Ca2BiSb in R3m was studied in r2SCAN+rVV10, where its ΔE_f equals -0.94 eV atom⁻¹.